Simulation summary

Calculations on a (100)-oriented surface of Li<sub>2</sub>HfO<sub>3</sub> (lithium metahafnate) in C2/m (t<sub>film</sub> = 9.3 Å) with rVV10 yield an ionization energy of 6.11 eV.